indium monosulfide (space group P6₃/mmc, hexagonal)
functional: r²SCAN+rVV10
hole mass (harmonic mean over directions): 0.342 m_e

Li3Ag (space group P63/mmc), (0001) surface, 9.3 Å film
functional: PET-OMAD-S (machine-learned potential)
surface energy: 0.6 J/m2

InLiO₄Sn (space group Pmc2₁, orthorhombic), neutral indium-site vacancy, supercell of 28 atoms
functional: PBEsol
net spin moment of the cell: 3.001 μB
largest spin moment on one atom: 0.513 μB

(10-10) Mo₂Nb surface (space group P-3m1, trigonal), film 7.9 angstroms in thickness
functional: AM05
remark: doubtful: the cells may differ in a second way, such as a distortion that only some of them made, so their differences needn't come from the stated change
density of states within about 0.2 eV of the Fermi level: 0.992 states/eV per atom

(1 1 0) rock salt titanium nitride surface (space group Fm-3m, cubic), film 6.0 angstroms in thickness
functional: PBE
density of states within about 0.2 eV of the Fermi level: 0.558 states/eV per atom

Bi₂BrO₄Y (space group P4/mmm, tetragonal), sulfur substitutional on bromine, 1 of 4 replaced
functional: HSE06
calculated widest gap near the Fermi level: 1.498 eV
calculated gap between filled and empty levels: 0.000 eV
net spin moment of the cell: 1 μB
largest spin moment on one atom: 0.601 μB

wurtzite beryllium oxide
functional: revTPSS
calculated band gap: 7.5 eV
measured: band gap = 10.6 eV

Al2Sc4InGaN8 (space group Cmmm)
functional: SevenNet-l3i5 (machine-learned potential)
shear modulus (Hill average): 121.2 GPa
Young's modulus (Hill average): 304.5 GPa
highest zone-centre vibration of the computed cell: 654.5 cm⁻¹
energy of mixing from AlSc2InN4 and AlSc2GaN4 in the I4/mmm structure: -5.173 meV/atom